We ran r²SCAN+rVV10 on Ag$_{2}$TiSnO$_{6}$ [P2/m] and found that its atomic volume is 12.1 Å^3/atom.
We ran r²SCAN+rVV10 on the (100) surface plane of pyrite-type MnS$_{2}$ and found that its valence band maximum below the vacuum level is 5.20 eV.